Task: estimate the ωB97M-V/SMD//B3LYP-D4 result for aqueous GaCl2(H2O)-OGa(OH)2(H2O) (before any attack on the bond shown by the dash).
Answer: Ga-O Wiberg bond order (bond to the leaving group) 0.47, intrinsic atomic orbital charge on the central Ga 1.10 e, intrinsic atomic orbital charge on the leaving O -0.81 e, HOMO energy -10.901 eV and LUMO energy (may be a diffuse state) 0.189 eV